Crystal	Symmetry	System	Method	Remark	Result
Li3PS2Se2	Fmm2	-	HSE06@PBE	doubtful: the step to a band edge, which was taken from another method's bands, may not hold here	calculated minimum direct band gap 3.268 eV
GeMgN2(11-20) slab	P3m1	slab thickness = 6.4 Å	RPBE	-	E_vac − E_VBM 4.7 eV
PtPdSi2	P21/m	Cd substituting for Pd, under -3% of biaxial strain in the (010) plane (on the ordered crystal's own axes), 1 in 8	DFT-PBEsol	-	unit-cell parameter a 5.376 Å; lattice parameter b 3.737 Å; cell parameter along the c axis 5.799 Å; average distance from the dopant site to its 10 nearest neighbors 2.697 Å; relative change in mean atomic volume 1.399 %
MgN2Si(11-20) slab	P3m1	slab thickness = 6.2 Å	DFT-r2SCAN	-	E_vac − E_VBM 5.2 eV